DFT results

r²SCAN with spin–orbit coupling predicts that Cs2YbBrCl3 (I4mm) has a valence spin splitting of 0.00 meV and a conduction spin splitting of 0.00 meV.
r2SCAN meta-GGA predicts that Sc6Ag2CO (Fm-3m) has a permittivity at 633 nm (ε1) of 4.9 and a permittivity at 633 nm (ε2) of 13.
r²SCAN shifted to the HSE06 gap predicts that BiScGeO5 (C2/c) has a refractive index at 589 nm (at 8° from a) of 2.14, a refractive index at 589 nm (along b) of 2.18 and a refractive index at 589 nm (nearly perpendicular to the ab plane) of 2.18.
r²SCAN+rVV10 gives Ba2NpS4 (Pbam) a volume of 29.3 Å³ per atom.
r²SCAN+U predicts that PbMgFe2O6 (R3) has a nearest neighbours (Fe–O) of 1.95 Å, a nearest neighbours (Mg–O) of 2.07 Å and a nearest neighbours (Pb–O) of 2.12 Å.
r2SCAN meta-GGA gives ZrNi6Al (P4/mmm) an interband ε2 (0.5 eV) of 24, an interband ε2 (0.75 eV) of 33, an interband ε2 (1 eV) of 40, an interband ε2 (1.25 eV) of 45, an interband ε2 (1.5 eV) of 44 and an interband ε2 (2 eV) of 33.
r2SCAN meta-GGA gives Zn5Ga4 (I4/mmm) a reflectance (450 nm) of 87 %, a reflectance (550 nm) of 85 %, a reflectance (633 nm) of 86 % and a reflectance (650 nm) of 85 %.
r²SCAN shifted to the HSE06 gap gives CuTiF6 (C2/c) a refractive index at long wavelengths of 1.58, an electronic permittivity of 2.51, a refractive index at 589 nm of 1.60, a birefringence at long wavelengths of 0.037, a birefringence at 589 nm of 0.038 and a Abbe number of 52.